{"formula": "tetragonal Cu4Pt10Ta", "sg": "I4/m", "case": "slab: large", "xc": "RPBE", "remark": "+0.62 eV on another face", "adsorption energy of O less that of OH by RPBE [eV]": 0.86}